Calculated properties

We ran WC on Y2SiS (R-3m) and found that its formation energy is -1.5 eV per atom.
We ran PET-MAD-S 1.6 (machine-learned potential) on ordered Sr0.5Ca0.5La2InN (I4/mmm) and found that its elastic Debye temperature is 291.3 K.
When GaAlInB2N5 (Cm) is calculated with r2SCAN meta-GGA, the formation energy is -0.6 eV per atom.
When CaInCl3 (Cmcm) is calculated with DFT-LDA, the computed band gap is 2.9 eV.